DFT results

a-InGaZnO (In:Ga:Zn = 5:1:3), O atom (bonded to 2 In and 2 Zn; 2.78 Å from the defect) at interstitial H (charge -1; as H on metal; nearest metals In at 1.8 Å, In at 2.3 Å, In at 2.4 Å, Zn at 2.7 Å and In at 3.4 Å) by r2SCAN (remark: such values missed their lab check; a learned potential made the glass; usually not the lowest form at this charge; includes a lasting rearrangement of the glass) → ¹⁷O quadrupolar coupling constant C_Q 1.09 MHz, EFG asymmetry parameter η 0.55
a free-standing (101) film of 8 cation layers cut from polar orthorhombic (Pca21) Hf0.5Zr0.5O2, polar axis c, Hf and Zr in alternate planes, with 1 × (O replaced by N on the positive face and O replaced by F on the negative face) per 37 Å² cell by r2SCAN+rVV10 (remark: not checked against measurements) → bulk-referenced out-of-plane strain between cation planes 1 and 2 (labeled from the face with positive bound polarization charge) -7.0 %, bulk-referenced out-of-plane strain between cation planes 2 and 3 (labeled from the face with positive bound polarization charge) 0.1 %, bulk-referenced out-of-plane strain between cation planes 3 and 4 (labeled from the face with positive bound polarization charge) 1.5 %, bulk-referenced out-of-plane strain between cation planes 4 and 5 (labeled from the face with positive bound polarization charge) 0.2 %, bulk-referenced out-of-plane strain between cation planes 5 and 6 (labeled from the face with positive bound polarization charge) -1.7 %, bulk-referenced out-of-plane strain between cation planes 6 and 7 (labeled from the face with positive bound polarization charge) 5.3 %
bare (100) face of TiN vs. amorphous HfO2 with 6.7 OH per nm², initial uptake of MoO2Cl2 after the inhibitor butanal (100 Pa; a full layer wherever it stays), P_prec = 10 Pa by transition-state theory on rev-vdW-DF2//r2SCAN+rVV10 (no better than guessing on published processes) (remark: this method missed its lab check on sticking probabilities; first steps on ideal surfaces, not a film's selectivity; one patch of a glass that a learned potential made; the limits are for a further step that takes 1 s or no time; this approach missed its lab check on selectivity; uptake on HfO2 is rough; uptake on TiN(100) is rough) → lower-bound log₁₀ uptake-rate ratio, TiN(100)/HfO2, at 250 °C -12.6, lower-bound log₁₀ uptake-rate ratio, TiN(100)/HfO2, at 400 °C -11.3, lower-bound log₁₀ uptake-rate ratio, TiN(100)/HfO2, at 550 °C -12.1, upper limit of lg(R_TiN(100)/R_HfO2) at T = 250 °C -11.2, upper limit of lg(R_TiN(100)/R_HfO2) at T = 400 °C -9.6, upper limit of lg(R_TiN(100)/R_HfO2) at T = 550 °C -8.3
polar orthorhombic (Pca21) ZrO2 with Ce on 12.5% of the cation sites, fully relaxed (zero stress), one Zr28Ce4O64 SQS realization, single ferroelectric domain, Voigt axes 1 ∥ long lattice vector and 3 ∥ P counted from fluorite by PBEsol (remark: not checked against measurements) → piezoelectric charge constant d33 -3.2 pm/V, piezoelectric charge constant d31 -1.4 pm/V, piezoelectric charge constant d32 -2.7 pm/V, piezoelectric charge constant d15 -2.1 pm/V, piezoelectric charge constant d24 10.4 pm/V, d33,f of a substrate-clamped film along the c axis -4.67 pm/V
gas-phase reaction BMe2(NHMe) → BMe2 + NHMe by a collision-limit estimate on ωB97M-V//PBE0-D3(BJ) (remark: not checked against measurements) → log10 of an upper bound on the high-pressure rate constant in s⁻¹ at 200 °C -40.7, log10 of an upper bound on the high-pressure rate constant in s⁻¹ at 300 °C -30.1, log10 of an upper bound on the high-pressure rate constant in s⁻¹ at 400 °C -22.7
gas-phase reaction As(OMe)3 → AsH(OMe)2 + HCHO by PBE0-D3(BJ) (remark: not checked against measurements) → ΔH‡_298K for a single step 206.9 kJ mol⁻¹, molar entropy of activation for one step at 298 K and 1 bar -16 J/(mol K)
cleavage of the Si–O bond by aqueous HF2⁻ in the Si(OH)F2-OSiH3 cluster model of SiO2, 3 additional explicit water molecules, 1 M etchant, associative mechanism by ωB97M-V/SMD//B3LYP-D4 (remark: this method missed its lab check) → ΔG_RC relative to isolated reactants (T = 25 °C) 14.7 kJ mol⁻¹, free energy of the Si–F bond-forming transition state TS1 relative to the isolated reactants at 25 °C 26.0 kJ mol⁻¹, ΔG(INT1, adduct) at 25 °C relative to separated reactants -6.5 kJ mol⁻¹, ΔG(TS2, Si–F formation + H transfer) vs. separated reactants at 25 °C 24.8 kJ mol⁻¹, Gibbs free energy of the second intermediate (adduct) relative to the separated reactants at 25 °C 9.3 kJ mol⁻¹, Gibbs energy ΔG at 25 °C of the third intermediate (an adduct) referenced to infinitely separated reactants -5.4 kJ mol⁻¹
diamond cubic Si (#227), Ar interstitial (Ar_{i}), neutral, defect concentration 1 × 10²⁰ cm⁻³ by PBEsol (partly with r2SCAN force constants) + T-matrix and Boltzmann transport (remark: the same calculation in r2SCAN missed its lab check) → phonon thermal conductivity at room temperature including only the defect's force-constant perturbation and not its mass 90.9 W/(m·K)
amorphous Al2O3 bearing 7.2 OH groups per square nanometer, Si atom (bonded to 2 H and 2 Cl, and to O of the surface) of intact adsorbed SiH2Cl2, θ = 0.90 nm⁻² by r2SCAN ΔSCF on r2SCAN+rVV10 geometries (remark: not checked against measurements; one small patch, and a learned potential made the glass; the surface is metastable, as it has a lower form; a bond of the surface opens) → Si 2p3/2 XPS chemical shift vs. Si bonded to 2 H and 2 Cl in SiH2Cl2 vapor -1.47 eV, initial-state Si 2p3/2 binding-energy shift vs. Si bound to 2 H and 2 Cl in SiH2Cl2(g) -0.37 eV, final-state contribution to the Si 2p3/2 core-level shift relative to Si bonded to 2 H and 2 Cl in gas-phase SiH2Cl2 -1.10 eV
F_O in low-density a-InGaZnO4 (5.53 g/cm³), O site originally coordinated by Ga (1.81 Å), Zn (1.92 Å) and In (2.13 Å), E_F at the CBM, referenced to ½F2 and ½O2 by HSE06 (relaxed in HSE06) (remark: a learned potential made the glass; not checked against measurements; one site in one model) → ΔE_f (charge +1) -0.33 eV, ΔE_f (charge -1) 0.20 eV
Ru (#194), interstitial S at the prismatic ⟨a⟩ edge dislocation, Burgers vector b = 1/3⟨11-20⟩, dislocation line ∥ [0001], glide plane (1-100), defect spacing along the line 8.5 Å by PBEsol → shortest bond length of S at the dislocation core 2.18 Å, q_Löwdin(S) at the dislocation core 0.19 e, distance of the lowest-energy site from the dislocation core centre 1.7 Å, ΔV/V (Voronoi) of its most favorable site in the clean core 8.8 %
CaTiO3 (perovskite, 8 f.u. cell, 1 Si in place of Ti), equilibrium P-1 lattice, pseudocubic axes a, b, c from shortest to longest by LDA (remark: the same calculation in PBEsol on the r2SCAN+rVV10 structure missed its lab check) → optical dielectric constant ε_opt (E ∥ a) 6.01, relative permittivity at optical frequencies for E ∥ b 6.00, ε_∞ (E ∥ c) 6.00
gaseous Pt(allyl)2⁻, doublet, rearranged, anion of: bis(allyl)platinum by ωB97X-D3(BJ) (remark: the ion is at best metastable) → ZPE 3.891 eV
gaseous MoCl2(OH)⁺, triplet, cation of: dichloro(hydroxo)molybdenum by B2GP-PLYP-D3(BJ)//ωB97X-D3(BJ) (remark: the singlet is spin-contaminated, so the true gap is probably about twice this) → singlet–triplet electronic energy gap (E_S − E_T) 0.27 eV
the reaction MoOCl3* + B* → MoOCl2* + BCl* on Mo(110) by optB88-vdW//rev-vdW-DF2 (remark: this method puts whole depositions too far uphill) → ΔE_rxn (species adsorbed separately) 0.29 eV
reaction in water of the HF2⁻ anion with the silicon nitride model compound Si(NHSiH3)(OH)2-NHSiH3 to break the Si–N bond, 3 additional explicit water molecules, 1 M etchant, associative mechanism by r2SCAN-D4/SMD//B3LYP-D4 (remark: this method missed its lab check; the change with temperature is unreliable; ωB97M-V's Si-N barriers are far below those from measured etch rates) → log10 of the pseudo-first-order Eyring rate constant per bond in s⁻¹ at 80 °C and 1 mol/L etchant 4.0
oxygen-deficient antipolar Pbca ZrO2 with cation fractions of 6.25% Y and 6.25% Gd compensated by vacancies at 3.12% of the oxygen positions, 0 GPa, Zr28Y2Gd2O62 quasirandom supercell, single configuration by r2SCAN+rVV10 (remark: not checked against measurements) → shortest lattice parameter of the pseudocubic cell 5.100 Å, median of the three pseudocubic lattice parameters 5.147 Å, longest pseudocubic lattice parameter 5.245 Å
In2O3 in the amorphous phase, In atom (bonded to 6 O; to 5 O without the defect; 3.45 Å from the defect) at an O vacancy holding one H (charge -1; as H on metal; the missing O was bonded to 3 In; nearest metals In at 1.8 Å, In at 1.9 Å, In at 2.2 Å, In at 3.5 Å and In at 3.5 Å) by r2SCAN (remark: such values missed their lab check, which had only other elements; a learned potential made the glass; it may ionize in a larger cell; metals trap two of the electrons, and in HSE06 such forms are almost never as stable as charge +1) → C_Q(¹¹⁵In) -228 MHz, EFG asymmetry parameter η 0.71
zincblende InAs, In-site Na (NaIn) by r2SCAN+rVV10 with HSE06 band edges (remark: a further charge may be stable; this method missed its lab check) → highest stable defect charge state 0.00 e, lowest value of q among the stable charge states -1 e
a-InGaZnO (In:Ga:Zn = 1:4:1), O atom (bonded to 1 In and 2 Ga; 2.62 Å from the defect) at interstitial H (charge +1; as a hydroxyl; nearest metals Ga at 2.4 Å, Ga at 2.5 Å, Ga at 2.6 Å, Ga at 2.6 Å and In at 2.7 Å) by HSE06 on r2SCAN geometries (remark: such values missed their lab check; a learned potential made the glass) → ¹⁷O quadrupolar coupling constant C_Q 5.33 MHz
amorphous SiO2 surface bearing 4.1 OH groups per nm², reaction O-H* + Ru(tmm)(CO)3 → O-Ru(CO)3(tmm·H)* (Ru(tmm)(CO)3 = tricarbonyl(trimethylenemethane)ruthenium) at a full inhibitor layer of tris(dimethylamino)(methyl)silane (bound by SiMe(NMe2)3 + H* → SiC5H15N2* + C2H7N; 1.4 per nm²), less one molecule per cell,, 1.45 nm² supercell, gas pressure 10 Pa by transition-state theory on HSE06-D3(BJ)//r2SCAN+rVV10 (remark: not checked against measurements; one patch of a glass that a learned potential made; the slab has a lower form; with estimated vibrations) → activation energy of the reaction from the adsorbed state, from the local Arrhenius slope at 250 °C 1.05 eV, log10 of the first-order rate constant for reaction of the adsorbed species, in s⁻¹, at 250 °C 2.2, log10 k_r (reverse reaction, k_r in s⁻¹) at 250 °C -0.2, log10(forward TOF / s⁻¹) at 250 °C, without the back reaction -4.1
gas-phase dissociative ionization e⁻ + GaMe(CF3) → GaMe⁺ + CF3 + 2 e⁻ by ωB97M-V//ωB97X-D3(BJ) (remark: not checked against measurements) → 0 K thermochemical threshold energy 9.26 eV
reaction Mo(CO)* → Mo* + CO* on Mo/N-terminated β-Mo2N(001) by rev-vdW-DF2 (remark: this method missed its lab check; an earlier saddle may be higher) → E_TS − E_IS, with the adsorbed reactant as initial state 0.41 eV
zinc-blende GaAs (F-43m), W on Ga's site, charge +1, 2 unpaired electrons, no free-carrier scattering, 1e20 defects/cm³ by PBEsol (partly with r2SCAN force constants) + T-matrix and Boltzmann transport (remark: the same calculation in r2SCAN missed its lab check on dopants that give free carriers; the defect's scattering is probably a little low; leaves out scattering by the defect's spin or reorientation) → average phonon-defect scattering rate at 0.5 THz 0.065 ns⁻¹, average phonon-defect scattering rate at 1 THz 1.6 ns⁻¹, average phonon-defect scattering rate at 1.5 THz 25 ns⁻¹, average phonon-defect scattering rate at 2 THz 59 ns⁻¹, average phonon-defect scattering rate at 3 THz 45 ns⁻¹, average phonon-defect scattering rate at 4 THz 37 ns⁻¹